Simulation summary

r2SCAN meta-GGA run on YAcO2S (P4mm) finished: per-atom electron population of the occupied O(2p) states = 4.8, occupied O 2p band centre relative to the VBM = -2.14 eV, per-atom electron population of the occupied S(3p) states = 4.7, occupied S 3p band centre relative to the VBM = -0.97 eV
r2SCAN meta-GGA run on Ta2Cr3Al (R-3m) finished: per-atom electron population of the occupied Ta(5d) states = 4.0, band center ε_5d − E_F of occupied Ta states = -2.03 eV, per-atom electron population of the occupied Cr(3d) states = 5.2, band center ε_3d − E_F of occupied Cr states = -1.82 eV, per-atom electron population of the occupied Al(3p) states = 2.3, band center ε_3p − E_F of occupied Al states = -3.25 eV
r2SCAN meta-GGA run on rhombohedral KTe₃O₆F (R3̄, #148) finished: per-atom electron population of the occupied O(2p) states = 5.0, occupied O 2p band centre relative to the VBM = -2.85 eV, per-atom electron population of the occupied F(2p) states = 5.7, occupied F 2p band centre relative to the VBM = -3.66 eV
r2SCAN meta-GGA run on stillwellite-type PrGeBO₅ (P3₁, #144) finished: per-atom electron population of the occupied Pr(5d) states = 1.1, occupied Pr 5d band centre relative to the VBM = -2.70 eV, per-atom electron population of the occupied Ge(4s) states = 0.6, occupied Ge 4s band centre relative to the VBM = -7.18 eV, per-atom electron population of the occupied Ge(4p) states = 1.0, occupied Ge 4p band centre relative to the VBM = -4.04 eV